Simulation summary

r²SCAN+rVV10 run on hydroxylated bixbyite In2O3(111), with 3.4 bridging OH per nm², band of the O-H stretch of OH bonded to two In (one mode per cell) at the reacting site before the step O-H* + SiMe3(NMe2) → O-SiMe3* + HNMe2, 1.8 nm² cell finished: bond length averaged over the stretching bonds = 0.962 Å, Cartesian spring constant between the bonded atoms along the internuclear axis = 50.1 eV/Å²
r²SCAN+rVV10 run on Ca and Hf co-doped wurtzite Al0.75Sc0.25N (2.08% and 2.08% of cation sites, respectively), stress-free, one quasi-random Al34Sc12HfCaN48 cell, uniform polarization reversal through the layered hexagonal structure (remark: this method missed its lab check; real films switch at far lower fields) finished: intrinsic coercive field from the maximum slope of the switching path, forward = 16.9 MV/cm, intrinsic E_c from the steepest slope of the path (backward) = 15.7 MV/cm
detailed balance with unit sticking on r²SCAN+rVV10//rev-vdW-DF2 run on surface ring cyclo[CH(CH3)CH2CH2CH2CH2] on Si-terminated PtSi(011) (in the setting with b < a < c) (remark: the same calculation in rev-vdW-DF2 missed its lab check on binding energies) finished: log10 of the desorption rate constant in s⁻¹ at 200 °C = 10.9, log10 of the desorption rate constant in s⁻¹ at 300 °C = 11.8, log10 of the desorption rate constant in s⁻¹ at 400 °C = 12.4
r²SCAN run on AlN in P63mc, Mn on Al's site at the I1 stacking fault on (0001), charge -1 finished: Bader charge of Mn at the site nearest the fault plane = 1.28 e, shortest interatomic distance from Mn at the site adjacent to the fault plane (closest site) = 2.052 Å, Bader charge of Mn far from the fault = 1.29 e, nearest-neighbor distance of Mn far from the fault = 2.053 Å
r²SCAN ΔSCF on r²SCAN+rVV10 geometries run on clean RuAl(110) surface, O atom (bonded to W, and to Al and Ru of the surface) of intact adsorbed WOCl4, coverage 1.00 per nm² (remark: its lab check passed, but had no case like this; at best metastable, as a reacted form is lower) finished: binding energy of the O 1s photoemission line (zero at the Fermi level, calibrated using one measured line) = 530.79 eV
GGA-PBEsol run on rutile TiO2 supercell (8 formula units) with 3 Ce substituting for Ti, one quasi-random cell, stress-free, space group C2 (remark: not checked against measurements) finished: minimum Γ-point optical phonon wavenumber (24-atom cell, without LO/TO splitting) = 34 1/cm, maximum optical phonon frequency at Γ (24-atom cell, LO–TO splitting neglected) = 780 1/cm
r²SCAN molecular dynamics run on Br-passivated 2×1 Si(100) surface with each dimer atom capped by a single Br, one impact of a neutral 50 eV Ar atom, incident along the normal, aimed at a point 0.1 Å from the highest atom, which is Br, on a line that passes 0.10 Å from Br 2.1 Å above the top and 0.70 Å from Si at the top, slab at 0 K, depths below the host's highest atom, negative above it (remark: one trajectory, not a mean) finished: E_k(projectile) at t = 0.8 fs = 50.01 eV, E_k(projectile) at t = 5 fs = 49.98 eV, E_k(projectile) at t = 9.2 fs = 49.33 eV, E_k(projectile) at t = 13.5 fs = 44.30 eV, E_k(projectile) at t = 19.5 fs = 6.62 eV, E_k(projectile) at t = 33.1 fs = 8.13 eV
rev-vdW-DF2 run on RhF5(ads) on Rh(111) (remark: this method missed its lab check on binding energies) finished: harmonic-oscillator adsorption free energy at 10 Pa, 200 °C = -3.28 eV, harmonic-oscillator adsorption free energy at 10 Pa, 300 °C = -2.99 eV, harmonic-oscillator adsorption free energy at 10 Pa, 400 °C = -2.71 eV
r²SCAN+rVV10 run on free-standing Hf0.5Zr0.5O2 slab (parent phase: monoclinic P21/c, orientation: (100), cation layers: 6), Hf and Zr in alternate planes, at -1.5% biaxial strain, bare (remark: not checked against measurements; the k-mesh can miss a band edge) finished: electron affinity (EA) based on the bulk conduction band edge, averaged over the top and bottom surfaces = 3.38 eV
ωB97M-V//ωB97X-D3(BJ) run on gas-phase dissociative electron attachment e⁻ + RuMe4 → RuMe3⁻ + CH3 (remark: not checked against measurements) finished: 0 K thermochemical threshold energy = 1.68 eV
DLPNO-CCSD(T)/CBS//B3LYP-D4 plus ωB97M-V/SMD solvation run on aqueous SiF3-OSiH3 + F⁻ reaction (Si–O cleavage, SiO2 cluster model), 3 further explicit waters, etchant at 1 mol/L, associative path (remark: this method missed its lab check) finished: free energy of the Si–O bond-breaking transition state TS4 relative to the isolated reactants at 25 °C = 4.6 kJ/mol, G(product complex) − G(separated reactants) at 25 °C = -18.7 kJ/mol
GGA-PBEsol run on BaTiSe3 in P63/mmc, r2SCAN structure (remark: without dispersion, so weakly bound layers or chains may lie too far apart) finished: ⟨v_F⟩ = 3.55 ×10⁵ m/s
r²SCAN+rVV10 run on amorphous SiO2 with 4.1 Si-CH3 per nm², etch step (*O)3Si(CH3) + HF(g) + NH3(g) → (*O)2SiF(CH3) + *OH + NH3(g) (HF breaking the Si-O back bond, with NH3 as the proton's relay), at the Si that starts bonded to O at 1.62, O at 1.64, O at 1.67 and C at 1.85 Å, whose 1.62 Å bond breaks, 1.45 nm² cell (remark: not checked against measurements; a better way to the gas may need less; may include the release of crowding strain; one patch of a glass that a learned potential made; one site of one small amorphous model) finished: energy required to desorb the volatile reaction product = 0.55 eV
B2GP-PLYP-D3(BJ)//ωB97X-D3(BJ) run on CoF2 + F channel of gas-phase CoF3 dissociation (remark: not checked against measurements) finished: 0 K bond dissociation energy = 2.77 eV
PBEsol on HSE06 geometries run on beta-Si3N4 in P63/m, Mn on Si's site, charge -2, spin 5/2, about Cs symmetry, nucleus: Mn with 4 N at 1.97 to 1.99 Å, part of the defect and with the most spin (remark: transition-metal guests' couplings missed their lab check; the orbital term is left out, and may be large) finished: ⁵⁵Mn isotropic hyperfine coupling constant = -90.1 MHz, ⁵⁵Mn anisotropic hyperfine coupling b (A∥ = a + 2b) = -1.82 MHz
r²SCAN + Boltzmann transport with electron-phonon scattering run on Cs in Im-3m (remark: this method missed its lab check on Hall coefficients for a constant mean free path) finished: ordinary low-field Hall coefficient R_H at 295 K (negative for electrons) = -7.47 ×10⁻¹⁰ m³/C, 295 K carrier Hall mobility (phonon scattering only) = 80 cm² V⁻¹ s⁻¹